Calculated properties

Q: What does hybrid DFT (HSE06) give for carbon incorporated on the nitrogen sublattice neighboring beryllium incorporated on the boron sublattice (CN–BeB) in hexagonal BN (at the measured lattice, charge 0, spin 1, about C2v symmetry, nucleus: B with 2 N at 1.42 to 1.44 Å and 1 C at 1.50 Å, 1.5 Å from the atom with the most spin, mean of 2 alike) (remark: the ground state is unsure)?
A: The ¹¹B quadrupolar coupling constant CQ is 3.84 MHz, the asymmetry parameter η is 0.22, the ∫(ρ↑ − ρ↓) dV over the atom's Voronoi cell is 0.051 electrons, the integrated s spin density inside the atomic PAW sphere is -0.003 electrons and the l = 1 component of the spin population in the atom's PAW sphere is 0.012 electrons.